Calculated properties

compound; symmetry; case; method; remark; result
an O vacancy near the interface of SiO2 on Si0.75Ge0.25(110) strained to Si; -; 0.3 Å into the amorphous SiO2 from interface 1, at a site bonded to 2 Si; HSE06; "one site in one model; shallow levels aren't counted"; stable charge state q for E_F anywhere in the Si0.75Ge0.25 band gap 0.00 e
cyclo[CCCHCH(O)CHCH]_ad + O_ad → cyclo[CCCHCCH(O)CH]_ad + OH_ad on the (100) surface of Ir; -; -; RPBE//rev-vdW-DF2; -; E_a relative to separately adsorbed reactants 1.66 eV
antiparallel bilayer SnS2 sliding from AbC AcB to AbC BaC stacking; -; at 4 GPa vertical pressure, sites listed from the bottom up, capitals for anions; rev-vdW-DF2; not checked against measurements; theoretical shear strength for interlayer slip 1168 MPa
NH2 on amorphous Si3N4 bearing F and NH at 4.3 and 4.3 per nm², respectively; -; molecular adsorbate, areal density 0.86 nm⁻²; RPBE-D3//r2SCAN+rVV10; "not checked against measurements; one small patch, and a learned potential made the glass; the surface is metastable, as it has a lower form; a bond of the surface opens"; binding energy to the surface (negative if bound) -1.72 eV
wurtzite AlN; P63mc; S on N's site next to Zr on Al's site, charge +1, spin 1/2, about Cs symmetry, nucleus: Al with 4 N at 1.86 to 1.90 Å, 3.23 Å from the atom with the most spin, mean of 2 alike; PBEsol on HSE06 geometries; the sign means little, as η is near 1; ²⁷Al nuclear quadrupole coupling constant (NQCC) -2.90 MHz
HNMe2 adsorbed on α-quartz SiO2(10-10) with 7.6 vicinal silanols per nm²; -; molecular adsorbate, areal density 0.76 nm⁻²; r2SCAN+rVV10; at best metastable, as a reacted form is lower in r2SCAN+rVV10; "shortest H···N hydrogen-bond distance (surface O-H donor) 1.36 Å; largest Δr(C–N) upon adsorption 0.019 Å"
La-doped rocksalt ZnO with La on 4.17% of cation sites and charge-compensating cation vacancies on 2.08%; -; unstressed, disorder represented by a single Zn45La2O48 quasirandom cell; r2SCAN+rVV10; -; "effective coordination of La atoms 5.8; mean bond distance of La to its bonded neighbours 2.359 Å; effective coordination of Zn atoms 5.7; mean bond distance of Zn to its bonded neighbours 2.121 Å; effective coordination of O atoms 5.5; mean bond distance of O to its bonded neighbours 2.126 Å"
polar orthorhombic (Pca21) HfO2 with Mg on 6.25% of the cation sites and Mo on 6.25% of the cation sites; -; cell relaxed to zero stress, single Hf28Mg2Mo2O64 SQS, all units switched together through Pbcm, oxygen penetrating the cation planes; r2SCAN+rVV10; -; "volume per cation at the transition state 32.09 Å^3; computed energy gap (at the transition state) 2.1 eV"
rock salt GaN with Zn on 4.17% of the cation sites and Sn on 4.17% of the cation sites; -; stress-free, one quasi-random Ga44Zn2Sn2N48 cell; HSE06 on r2SCAN+rVV10 geometries; this method missed its lab check; computed energy gap (counting any defect levels) 1.7 eV
amorphous In-Ga-O with In:Ga = 1:5; -; "Ga atom (with a share of the trapped electrons; neighbours O at 1.89, 1.92 and 1.92 Å; H at 2.13 Å; nearest metal Ga at 2.39 Å; 1.44 Å from the defect) at an O vacancy holding one H (charge -1; as H on metal; the missing O was bonded to 1 In and 2 Ga; nearest metals Ga at 1.4 Å, Ga at 1.6 Å, In at 2.4 Å, Ga at 2.9 Å and Ga at 3.4 Å)"; r²SCAN; "a learned potential made the glass; metals trap two of the electrons, and in HSE06 such forms are almost never as stable as charge +1"; s-electron gain inside the atomic sphere vs. the same atom with no defect 0.12
reaction Rh(CH2CHCHCH2)(Cp)* → Rh(CH2CHCHCH2)* + (Cp)* on Rh(111) precovered with 5.7 NH per nm²; -; slab cell with a surface area of 1.57 nm²; harmonic transition-state theory on rev-vdW-DF2; "this method missed its lab check on clean surfaces' barriers; may be too fast, as any rise to the separated fragments isn't counted"; decadic logarithm of the reactive sticking coefficient at 300 °C in the absence of blocking by the layer 0.0
Mo5Si3 thermal ALD with alternating MoBr4 and SiH3N(CH3)2 pulses, MoBr4 first, on Si-terminated Mo5Si3(110); -; doses: 10 Pa for 2 s then 100 Pa for 10 s, with 5 s purges; a mean-field microkinetic model on rev-vdW-DF2 (worse than guessing on published processes); "this model missed its lab check; growth from the precursor alone may be false; some by-products' volatility is assumed; no growth of Mo5Si3; that may be false, as this functional puts deposition too far uphill"; "net Mo atom uptake per ALD cycle at 300 °C 0.00 atoms/nm²; net Si atom uptake per ALD cycle at 300 °C 0.00 atoms/nm²"
the reaction MoCl4* + Si* → MoCl3* + SiCl* on Si-terminated Mo3Si(110) precovered with 8.9 Si per nm²; -; 1.35 nm² cell; rev-vdW-DF2; -; "breaking Mo-Cl bond distance at the TS 2.50 Å; d(Cl–Si) at the transition state for the incipient bond 2.43 Å; magnitude of the imaginary frequency at the transition state in the rigid-slab approximation 32 cm^-1; net adsorbate charge at the transition state from Bader analysis -0.90 e; zero-point energy contribution to the forward activation barrier -0.02 eV"
dissociation of adsorbed SiH2Cl2 into adsorbed SiH2Cl and adsorbed Cl on Ni-terminated δ-Ni2Si(100), axes ordered b < a < c, at a CO precoverage of 5.7 nm⁻²; -; slab cell with a surface area of 1.05 nm²; harmonic transition-state theory on r2SCAN+rVV10//rev-vdW-DF2; "the same calculation in rev-vdW-DF2 missed its lab check on clean surfaces' barriers; the layer rearranges into a higher form than its reference, and a lower one may exist; an adsorbed state may be short-lived; the barrier may be too high, as the path starts above the reactants' lowest state; the saddle has no imaginary mode on a rigid slab; the barrier may be too low, as DFT didn't follow the whole path"; "log10 of the rate constant of the forward reaction in s⁻¹ at 200 °C 0.7; log10 of the rate constant of the forward reaction in s⁻¹ at 300 °C 2.8; log10 of the rate constant of the forward reaction in s⁻¹ at 400 °C 4.3"
amorphous InGaZnO4 (cooled at 3 K/ps); -; "20 O atoms (those within 4 Å of the defect) at an O vacancy with one H 3.6 Å away (charge -1; as H on metal; the missing O was bonded to 2 In and 1 Zn; the metals nearest to the vacant site are Zn at 1.4 Å, Ga at 1.5 Å, In at 2.4 Å, Zn at 2.9 Å and Zn at 3.5 Å)"; r²SCAN; "not checked against measurements; a learned potential made the glass; metals trap two of the electrons, and in HSE06 such forms are almost never as stable as charge +1; without the cell's charged background, about 0.2 eV higher per unit of positive charge"; average initial-state O 1s BE shift vs. the same atoms in the defect-free cell -0.04 eV
cubic In2O3 (space group Ia-3) in which Se replaces 2.08% of the O atoms (9.5×10²⁰ cm⁻³); -; periodically doped with neutral impurities, r2SCAN cell parameters from before doping, excluding SOC; LAK on r2SCAN geometries; not checked against measurements; "computed average energy of the lowest dopant band in the gap above the VB edge 0.34 eV; computed minimum energy of the lowest impurity band in the band gap, measured from the valence band maximum 0.20 eV; computed top of the lowest impurity band in the gap above the valence band edge 0.50 eV; lowest gap impurity band occupation 100 %; Se-projected weight of the lowest gap impurity band 25 %; weight on Se neighbor sites of the lowest-lying impurity band in the gap 9 %"
amorphous In-Ga-Zn-O (In:Ga:Zn = 2:3:1); -; "Zn atom (bonded to 4 O; 3.00 Å from the defect) at interstitial H (charge -1; as H on metal; nearest metals Ga at 1.6 Å, In at 2.0 Å, Zn at 3.0 Å, Ga at 3.1 Å and In at 3.5 Å)"; LAK on r2SCAN geometries; "such values missed their lab check; a learned potential made the glass; usually not the lowest form at this charge; includes a lasting rearrangement of the glass"; nuclear quadrupole coupling constant C_Q of ⁶⁷Zn 28.7 MHz
hexagonal lanthana; -; fluorine substitutional on oxygen paired with a vacant oxygen site, charge -2, spin 3/2, on the O site with 6 La at a mean 2.73 Å and the O site with 4 La at a mean 2.39 Å, about Cs symmetry, nucleus: F with 6 La at 2.64 to 2.96 Å and 1 O at 2.97 Å, part of the defect, 2.91 Å from the atom with the most spin; PBEsol on HSE06 geometries; "the ground state is unsure; in a test radical the isotropic part was over 25% off the all-electron value"; "¹⁹F isotropic hfc constant 15.3 MHz; anisotropic ¹⁹F hyperfine constant b (A∥ = a + 2b) 2.20 MHz"
interstitial O near the interface of amorphous HfO2 on amorphous Al2O3; -; 3.2 Å into the amorphous HfO2 from interface 2, bonded to 1 Al + 1 Hf + 1 O at charge +2, bonded to 1 Al + 2 Hf at charge -2; HSE06; "one site in one model; this method missed its lab check"; a_iso (17O, atom with the most spin, q = +1) -49.0 MHz
silicon-I; -; substitutional tellurium atom paired with the oxygen interstitial, spin-polarized, total moment 0 μB at charge state +2 and 1 μB at charge state +1; HISS; such values missed their lab check; "vertical emission energy for recombination of a conduction band electron with the defect in charge state +2 0.34 eV; vertical photoionization energy for electron emission from charge state +1 0.41 eV; vertical emission energy for radiative hole capture at charge state +1 1.01 eV; vertical photoionization energy for hole emission from charge state +2 1.09 eV"
N on O's site in amorphous In-Ga-Zn oxide (In:Ga:Zn = 4:1:1); -; Fermi level at the conduction band minimum, against ½N2 and ½O2; DD-PBE0; "a learned potential made the glass; not checked against measurements, and a related check on crystals missed"; site-to-site standard deviation of the formation energy in charge state +1 0.40 eV
zinc-blende gallium antimonide; -; Cu_i migration, path: the lowest for long-range travel, charge +1; r²SCAN; "a rival form or path lies close; not checked against measurements"; "ΔP_min, lowest principal value of the transition-state elastic dipole tensor less the orientational average of the ground-state one (P > 0 for expansion) -1.6 eV; second-largest eigenvalue of the migration dipole tensor P_sad − ⟨P_gs⟩, ground state averaged over its orientations, positive sign for dilation -1.4 eV; highest principal value of the activation elastic dipole tensor (saddle point minus orientation-averaged ground state, positive for expansion) -1.1 eV"
amorphous In-Ga-Zn-O (In:Ga:Zn = 2:1:2); -; "O atom (bonded to 3 In and 1 Zn; 3.44 Å from the defect) at interstitial H (charge -1; as a hydroxyl; nearest metals Zn at 2.5 Å, In at 2.7 Å, In at 2.8 Å, In at 3.0 Å and Zn at 3.1 Å)"; LAK on r2SCAN geometries; "such values missed their lab check; a learned potential made the glass; metals trap two of the electrons, and in HSE06 such forms are almost never as stable as charge +1; includes a lasting rearrangement of the glass"; ¹⁷O C_Q -2.16 MHz
F at the coincidence interface between Cu(111) and bilayer graphene; -; 1 solute atom/0.66 nm², supercell matching 12:13 surface cells, rotation θ = 16.1°, ε(graphene) = -1.5%, -1.5%; r2SCAN+rVV10; "the same calculation in r2SCAN missed its lab check; an idealized interface, with no sites tried inside the graphene"; "ΔW_sep per solute atom (Rice-Wang), solute on the Cu fracture surface, negative for embrittlement -0.41 eV; ΔW_sep (solute on the Cu fracture surface) -0.10 J/m²"